First-principles data

Q: What does RPBE ΔSCF on r2SCAN+rVV10 geometries give for a surface Ta atom (bonded to 5 N, and to Cl of the adsorbate; 0.7 Å below the adsorbate-free surface's top heavy atom; one of 2 alike) beside intact adsorbed TiCl4 on TaN(100) (cubic, clean, distorted) (adsorbed at a surface density of 0.65 × 10¹⁴ per cm²) (remark: its lab check passed, but had no case like this; the thin slab distorts; the surface is metastable, as it has a lower form; the slab is probably too thin, so it may be 0.4 eV off)?
A: The Ta 4f7/2 BE shift from the substrate signal is 0.03 eV.